First-principles data

Formula	Space group	Functional	Result	measured
PdBaH3	I4/mcm, No. 140	r2SCAN	calculated density 6.22 g/cm^3; decomposition energy (negative if stable) -30 meV/atom; cohesive energy 3.19 eV per atom; total DOS at the Fermi energy 0.16 per eV per atom	-
W4RbS8	P-1, No. 2	r2SCAN+rVV10	calculated density 5.89 g/cm^3; decomposition energy (negative if stable) 45 meV/atom; cohesive energy 5.44 eV per atom; total DOS at the Fermi energy 0.11 per eV per atom	-
montroydite (HgO)	Pnma	r2SCAN	calculated density 10.74 g/cm^3; decomposition energy (negative if stable) -389 meV/atom; cohesive energy 2.05 eV per atom	density 11.21 g/cm³ (montroydite, 298 K, X-ray density), cohesive energy 400 kJ/mol, or 2.07 eV per atom (heats of formation)
PbBa3S	Pm-3m, No. 221	r2SCAN	calculated density 4.95 g/cm^3; decomposition energy (negative if stable) 162 meV/atom; cohesive energy 3.63 eV per atom; total DOS at the Fermi energy 0.04 per eV per atom	-
PtPdMg	Cmmm, No. 65	r2SCAN	calculated density 11.76 g/cm^3; decomposition energy (negative if stable) 8 meV/atom; cohesive energy 4.48 eV per atom; total DOS at the Fermi energy 0.44 per eV per atom	-
ZrTiO4	P2/c	r2SCAN	calculated density 5.30 g/cm^3; decomposition energy (negative if stable) 5 meV/atom; cohesive energy 7.15 eV per atom	ZrTiO4 (orthorhombic, Pbcn): density 5.15 g/cm³ (theoretical density from unit cell)
ScN3H6	P-1, No. 2	r2SCAN+D3	calculated density 1.61 g/cm^3; decomposition energy (negative if stable) 58 meV/atom	-
PdCs2Cl6	Fm-3m, No. 225	r2SCAN+rVV10	calculated density 3.75 g/cm^3; decomposition energy (negative if stable) -77 meV/atom; cohesive energy 3.07 eV per atom	-
Sn2Cu2Ba	I4/mmm, No. 139	r2SCAN	calculated density 6.96 g/cm^3; cohesive energy 3.63 eV per atom; total DOS at the Fermi energy 0.371 per eV per atom	-
MgAuIn	F-43m	r2SCAN	calculated density 8.30 g/cm^3; decomposition energy (negative if stable) -47 meV/atom; total DOS at the Fermi energy 0.37 per eV per atom	-
NaBe2BO3F2	R32, No. 155	r2SCAN	calculated density 2.52 g/cm^3; decomposition energy (negative if stable) 24 meV/atom; cohesive energy 5.77 eV per atom	-
alpha-YSF	P4/nmm, No. 129	r2SCAN	calculated density 4.78 g/cm^3; decomposition energy (negative if stable) -17 meV/atom; cohesive energy 6.00 eV per atom	density 4.79 g/cm³ (tetragonal PbFCl type, X-ray density)
BiCl3	R-3, No. 148	r2SCAN+rVV10	calculated density 4.23 g/cm^3; cohesive energy 2.79 eV per atom	BiCl3 (Pna21): density 4.75 g/cm³ (given as specific gravity), cohesive energy 951.2 kJ/mol (298 K, standard enthalpy of atomisation)
Mg3Si6P8	P4332, No. 212	r2SCAN+rVV10	calculated density 2.28 g/cm^3; cohesive energy 4.09 eV per atom	-
LaRbS2	R-3m, No. 166	r2SCAN+rVV10	calculated density 3.94 g/cm^3; decomposition energy (negative if stable) -144 meV/atom; cohesive energy 4.98 eV per atom	-
CsBSe2	C2/c	r2SCAN+rVV10	calculated density 4.39 g/cm^3; decomposition energy (negative if stable) 21 meV/atom; cohesive energy 3.91 eV per atom	-